## cubic Zn7BeTe8 [No. 216]
DD-r²SCANH with spin-orbit coupling results
computed electronic band gap: 2.54 eV